Simulation summary

Q: What does RPBE ΔSCF on r2SCAN+rVV10 geometries give for a C atom (bonded to H and 2 C, and to Si of the surface) of intact adsorbed CoCp(CO)2 on clean (010)-oriented NiSi surface (Pnma convention, b shorter than a and c) (surface coverage 0.89 nm⁻²) (remark: not checked against measurements; the thin slab distorts; the surface is metastable, as it has a lower form; partly dissociated, with a bond stretched by over 18%; a bond of the surface opens)?
A: The core-level C 1s binding-energy shift (relative to C bonded to H, 2 C and Co in gaseous CoCp(CO)2, after adding the adsorbate-free surface's work function) is -2.00 eV.

Q: What does ωB97M-V//ωB97X-D3(BJ) give for the gas-phase dissociation BCl2(SMe)⁺ → BCl2⁺ + SMe (remark: not checked against measurements)?
A: The reaction energy for dissociation at 0 K is 2.14 eV.

Task: estimate the rev-vdW-DF2 result for a single B dopant replacing a host atom 0.7 Å under the Ru(10-10) surface (remark: this method missed its lab check on pure metals).
Answer: ΔE for host + BH<sub>3</sub>(g) → host with B in place of one Ru + 3/2 H<sub>2</sub>(g) + Ru(s) -0.28 eV and E<sub>seg</sub> (vs. equivalent site 4.6 Å deep, negative when this site is preferred) -1.21 eV

Q: What does DFT (PBEsol) give for Mo on Al's site paired with one Al vacancy in Al8Mo3 in C2/m (cell with β = 101°) (remark: the same calculation in r2SCAN missed its lab check on diffusion in compounds)?
A: The E<sub>f</sub>,eff (300 °C, stoichiometric composition) is 2.65 eV.

Q: What does transition-state theory on HSE06-D3(BJ)//r2SCAN+rVV10 give for the reaction O-H* + Ru(EtCp)2 → O-Ru(EtCp)* + EtCpH (Ru(EtCp)2 = bis(ethylcyclopentadienyl)ruthenium) at a full inhibitor layer of (dimethylamino)trimethylsilane (bound by SiMe3(NMe2) + H* → SiC3H9* + C2H7N; 2.8 per nm²) on a-SiO<sub>2</sub> (4.1 OH/nm²) (at a gas pressure of 10 Pa, in a 1.45 nm² simulation cell) (remark: not checked against measurements; a higher saddle may lie on the way; an unconfirmed saddle; one patch of a glass that a learned potential made; the slab has a lower form; with estimated vibrations)?
A: The Arrhenius activation energy E<sub>a</sub> with the adsorbed state as initial state, T = 250 °C is 4.46 eV, the log10 of the forward rate constant from the adsorbed state (s⁻¹) at 250 °C is -31.9, the log10 of the rate constant of the reverse reaction in s⁻¹ at 250 °C is 6.3 and the lg of the reactive collision probability at the surface at 250 °C is -44.6.

Q: What does B2GP-PLYP-D3(BJ)//ωB97X-D3(BJ) give for the gas-phase dissociative electron attachment e⁻ + TeMe2 → TeMe + CH3⁻ (remark: not checked against measurements)?
A: The thermodynamic threshold (T = 0 K) is 2.19 eV.

Task: estimate the HSE06 on r2SCAN geometries result for Ag interstitial in hydrogenated amorphous silicon (a-Si:H, 10 at.% H) (E<sub>F</sub> − E<sub>VBM</sub> = E<sub>g</sub>/2) (remark: not checked against measurements; a learned potential made the glass; no lower charge was tried).
Answer: most stable charge state 1 e

Q: What does ωB97X-D3(BJ) give for gaseous SiOI⁻ (singlet, anion of: iodooxosilicon)?
A: The harmonic vibrational frequency of mode 1 of 3 (ascending order) is 136 cm-1, the harmonic vibrational frequency of mode 2 of 3 (ascending order) is 267 cm-1 and the harmonic vibrational frequency of mode 3 of 3 (ascending order) is 1186 cm-1.

Task: estimate the r2SCAN meta-GGA result for O on N's site next to interstitial F in wurtzite GaN in P63mc (charge 0, atom: O with 3 Ga at 1.86 to 1.96 Å and 1 F at 2.22 Å, part of the defect).
Answer: net Bader charge on O in the ground state -1.31 e

Task: estimate the HSE06 on r2SCAN geometries result for an O atom (bonded to 2 Ga and 2 Zn; 2.81 Å from the defect) at interstitial H (charge -1; as a hydroxyl; nearest metals Zn at 2.4 Å, In at 2.7 Å, In at 2.8 Å, Ga at 2.9 Å and In at 3.1 Å) in amorphous phase of In-Ga-Zn-O with 2:2:1 cation stoichiometry (remark: such values missed their lab check; a learned potential made the glass; metals trap two of the electrons, and in HSE06 such forms are almost never as stable as charge +1).
Answer: ¹⁷O quadrupolar coupling constant C_Q 3.52 MHz

Q: What does LDA on r2SCAN+rVV10 geometries give for a freestanding (010)-oriented monoclinic Hf<sub>0.5</sub>Zr<sub>0.5</sub>O<sub>2</sub> (P21/c) thin film with a thickness of 6 cation layers (layered Hf/Zr ordering, 3 adsorbed H<sub>2</sub>O per face, 27 Å² surface cell) (remark: not checked against measurements)?
A: The formation energy relative to monoclinic P21/c bulk and gas-phase H<sub>2</sub>O at 0 K is -302.6 meV per cation.

Q: What does r2SCAN+rVV10//rev-vdW-DF2 give for the surface step cyclo[CH(SiI<sub>2</sub>)CHCHCHCH]* → cyclo[CH(SiI)CHCHCHCH]* + I* on the Ru/Si-terminated CsCl-type RuSi(110) surface (remark: not checked against measurements)?
A: The reaction energy for separately adsorbed reactants and products is -0.37 eV.

Task: estimate the optB88-vdW//rev-vdW-DF2 result for the reaction N2* → 2 N* on Co(0001) (remark: the same calculation in rev-vdW-DF2 missed its lab check).
Answer: transition-state energy relative to the adsorbed reactant 1.74 eV and transition-state energy referenced to the vapour-phase reactant 1.16 eV

Task: estimate the r2SCAN+rVV10 result for hexagonal wurtzite Al<sub>0.67</sub>Sc<sub>0.33</sub>N with a cation-site Ti fraction of 2.08% and an anion-site C fraction of 2.08% (σ = 0, single SQS configuration, Al<sub>31</sub>Sc<sub>16</sub>TiCN<sub>47</sub>).
Answer: piezoelectrically stiffened longitudinal sound velocity along the c axis 8.73 km s⁻¹

Q: What does DD-PBE0 give for an O vacancy occupied by two H in amorphous In-Ga oxide with In:Ga = 2:1 (mean over sites, E<sub>F</sub> = E<sub>c</sub>, versus ½O<sub>2</sub> and ½H<sub>2</sub>) (remark: a learned potential made the glass; not checked against measurements)?
A: The E^f (q = +2) is 2.95 eV and the E^f (q = 0) is 4.05 eV.

Q: What does HSE06 ΔSCF on r2SCAN geometries give for an O atom (neighbours Zn at 2.01 Å (which has 3 O), Ga at 2.02 Å (4 O), Zn at 2.08 Å (4 O), In at 2.19 Å (5 O); 2.51 Å from the defect) at an O vacancy holding one H (charge +1; as H on metal; the missing O was bonded to 1 In, 1 Ga and 1 Zn; nearest metals Ga at 1.8 Å, Zn at 1.9 Å, In at 2.2 Å, Zn at 3.2 Å and Ga at 3.2 Å) in amorphous InGaZnO<sub>4</sub> generated with a cooling rate of 270 K/ps (remark: not checked against measurements; a learned potential made the glass; without the cell's charged background, about 0.2 eV higher per unit of positive charge)?
A: The O 1s core-level binding energy shift relative to the O average in the defect-free film is -0.08 eV.

Task: estimate the DD-r2SCAN result for the W<sub>Ga</sub> defect in monoclinic gallium sesquioxide (Ga site in a shell of 6 O, mean radius 2.00 Å, charge states +1 and 0 with net moments of 2 μB and 3 μB respectively) (remark: such values missed their lab check).
Answer: ΔE<sub>rel</sub> at q = +1, initial geometry q = 0 1.05 eV, Huang–Rhys factor S for relaxation in charge state +1 from the geometry of charge state 0 17, ħΩ (charge +1, +1/0 configuration coordinate) 55 meV, ΔE<sub>rel</sub> at q = 0, initial geometry q = +1 1.04 eV, Huang–Rhys factor S for relaxation in charge state 0 from the geometry of charge state +1 18 and ħΩ (charge 0, +1/0 configuration coordinate) 52 meV

Task: estimate the ωB97X-D3(BJ) result for gaseous Mg(SH)⁻ (singlet, anion of: (sulfanyl)magnesium).
Answer: Mg partial atomic charge (Hirshfeld) -0.44 e and q<sub>Hirshfeld</sub>(SH) -0.56 e

Q: What does r2SCAN+rVV10 with PBEsol's Born charges and ε∞ give for a superlattice of alternating rutile TiO<sub>2</sub> and HfO<sub>2</sub> layers in the (001) orientation (repeated bilayer of 5 and 1 cation planes, free of stress, C2/m structure, ideal rutile basis ordered so that a ≤ b, constant-strain monodomain values at 0 K) (remark: this method missed its lab check; the rutile cell can't hold a distortion that may lower it; a very soft mode makes the permittivity uncertain normal to the layers; undoped rutile TiO2 comes out much too soft)?
A: The mean static relative permittivity is 420, the out-of-plane static relative permittivity is 500, the zero-frequency relative permittivity along a is 378, the static ε<sub>r</sub> along b is 378 and the c-axis static dielectric constant is 500.

Q: What does scalar-relativistic r2SCAN give for a free pair of neutral tungsten and rhenium atoms (lowest-energy electronic state found)?
A: The E<sub>HOMO</sub> at R = 1.6 Å is -3.87 eV, the E<sub>HOMO</sub> at R = 1.8 Å is -4.12 eV and the E<sub>HOMO</sub> at R = 2 Å is -4.14 eV.

Q: What does one-shot HSE06 on r2SCAN+rVV10 orbitals and geometries give for a Pca2_1 HfO<sub>2</sub> (010) slab in vacuum (3 cation layers) (without surface passivation, polar axis along [001]) (remark: not checked against measurements; it may have no barrier to the lower form; only metastable; the k-mesh can miss a band edge)?
A: The ionisation energy I measured to the upper of the slab's two vacuum levels is 8.17 eV, the surface ionization potential on the side where the vacuum level lies lower is 7.95 eV, the electron affinity referenced to the higher of the slab's two vacuum levels is 3.34 eV, the electron affinity of the surface with the lower vacuum level is 3.12 eV and the calculated energy band gap (counting any surface states) is 4.83 eV.

Q: What does r2SCAN+rVV10 give for Si<sub>2</sub>Cl<sub>6</sub>/h-BN (freestanding monolayer) (not dissociated, surface concentration 0.74E14 cm-2)?
A: The nearest nonbonded approach of adsorbate Cl to surface B is 3.39 Å, the largest Δd(Si-Si) on adsorption is 0.030 Å and the largest Si-Cl bond length change upon adsorption is 0.002 Å.

Q: What does DFT (PBEsol) give for rutile-phase TiO<sub>2</sub> ((111) film at -2% biaxial strain, space group Cm, the ideal rutile cell's axes a ≤ b) (remark: the same calculation in PBEsol on the r2SCAN+rVV10 structure missed its lab check; its symmetry isn't settled)?
A: The aa component of the electronic dielectric tensor is 7.45, the clamped-ion permittivity along the b axis is 7.45 and the ε<sub>∞</sub> along c is 8.69.

Q: What does PBE0-D3(BJ)/SMD//B3LYP-D4 give for the reaction H<sub>2</sub>O<sub>2</sub> + GeH<sub>2</sub>(GeH<sub>3</sub>)<sub>2</sub> → GeH(OOH)(GeH<sub>3</sub>)<sub>2</sub> + H<sub>2</sub> in aqueous solution (pure water as a continuum only, non-dissociated solutes at 1 mol/L) (remark: checked against only a few measurements)?
A: The ΔG at 25 °C is 17.4 kJ mol⁻¹.

Task: estimate the r2SCAN meta-GGA result for a Zn atom (neighbours O at 2.01, 2.02, 2.07, 2.13 and 2.25 Å; nearest metal Zn at 2.68 Å) in amorphous In-Ga-Zn oxide (In:Ga:Zn = 1:3:2) (defect-free, quenched sample 4) (remark: not checked against measurements; a learned potential made the glass).
Answer: initial-state Zn 1s binding energy relative to the average for zinc in the defect-free film -0.14 eV

Task: estimate the r2SCAN-D4//ωB97X-D3(BJ) result for the gas-phase dissociative ionization e⁻ + Co(NH2)(chd) → Co(chd)⁺ + NH2 + 2 e⁻ (chd: 1,3-cyclohexadiene) (remark: not checked against measurements; a ground state's spin is unsure).
Answer: thermodynamic threshold (T = 0 K) 9.50 eV

Task: estimate the RPBE + defect scattering theory result for a Cl-on-Al substitution in Al3Ni in #62 (Wyckoff position 4c (Al)) (remark: not checked against measurements).
Answer: Δρ<sub>0</sub>,avg/c in the dilute limit 36.0 μΩ cm per at.%

Task: estimate the PBEsol ΔSCF on r2SCAN+rVV10 geometries result for a surface Si atom (bonded to 4 Si; 1.3 Å below the surface's top heavy atom; one of 9 alike) of bare Si(111), with adatoms and rest atoms (2×2) (remark: the real surface's full reconstruction is left out).
Answer: silicon 2p3/2 ionisation energy referred to the vacuum level and calibrated against one measured line 104.29 eV and Si 2p3/2 core-level shift with respect to the substrate line 0.07 eV

Q: What does r2SCAN on r2SCAN+rVV10 geometries give for one H2O molecule in Si<sub>27</sub>C<sub>18</sub>O<sub>45</sub>H<sub>54</sub> model of porous organosilicate glass (SiCOH) with two methyls for every three silicon atoms (most stable site in a single supercell, center 2.43 Å from the nearest unperturbed host atom, shortest guest–host distance d(H–O) = 1.93 Å) (remark: not checked against measurements; the glass is a bond-switching model)?
A: The binding energy of the dissolved species in the host (free gas as zero, negative if bound) is -0.39 eV.

Q: What does r2SCAN meta-GGA give for an O atom (bonded to 3 In and 1 Ga; to 2 In, 1 Ga and 1 Zn without the defect; 2.55 Å from the defect) at an O vacancy holding two H (charge 0; as two H on metals; the missing O was bonded to 3 In and 1 Zn; nearest metals In at 2.0 Å, In at 2.2 Å, In at 2.3 Å, Zn at 3.1 Å and Ga at 3.6 Å) in amorphous phase of In-Ga-Zn-O with 2:1:1 cation stoichiometry (remark: such values missed their lab check; a learned potential made the glass)?
A: The ¹⁷O quadrupolar coupling constant C_Q is 2.38 MHz and the electric field gradient asymmetry parameter is 0.76.

Q: What does PBE0-D3(BJ)//ωB97X-D3(BJ) give for the gas-phase dissociative electron attachment e⁻ + InH2Ph → InHPh + H⁻ (remark: not checked against measurements)?
A: The thermodynamic threshold (T = 0 K) is 2.34 eV.

Task: estimate the DFT (PBEsol) result for zinc blende Al0.67Sc0.33N with Ga on 8.33% of the cation sites (stress-free, one quasi-random Al28Sc16Ga4N48 cell).
Answer: a-axis lattice parameter 4.542 Å